Simulation summary

ωB97X-D3(BJ) run on gaseous ScCl2(OtBu)⁺, doublet, cation of: (tert-butoxo)dichloroscandium finished: E_ZPE = 3.440 eV